Calculated properties

1. quartz (SiO2) (space group P3_221), Fe(Si) defect, charge 0, spin 2, about C2 symmetry, nucleus: O with 1 Si at 1.62 Å and 1 Fe at 1.74 Å, 1.74 Å from the atom with the most spin, mean of 2 alike: r²SCAN on HSE06 geometries (remark: in a test radical the isotropic part was over 25% off the all-electron value) ¹⁷O Fermi contact term -20.3 MHz, uniaxial hyperfine constant b of the oxygen-17 nucleus (A∥ = a + 2b) 4.34 MHz